## NaRhS2 (space group R-3m)
r²SCANh results
ΔE_f: -1.00 eV per atom

## MgZn2BeTe4 (magnesium zinc beryllium telluride) (space group No. 7)
r²SCAN+rVV10 results
ΔE_f: -0.61 eV per atom

## C8N4S8 (space group P-1)
r²SCAN+D4 results
ΔE_f: 0.46 eV per atom

## ZnBe2N2 (space group R-3m)
DFT (PBEsol) results
ΔE_f: -0.65 eV per atom